Simulation summary

CuAl7 (No. 12), neutral Cu antisite on the Al site (site 2 of 4), 24-atom supercell, Al-rich conditions by r2SCAN meta-GGA => formation energy 0.14 eV
Co2Zn11 (No. 217), neutral vacancy on the Zn sublattice (site 2 of 3), 26-atom supercell, Zn-rich conditions by DFT (PBE) (remark: doubtful: it includes the strain energy of another functional's geometry) => formation energy 0.41 eV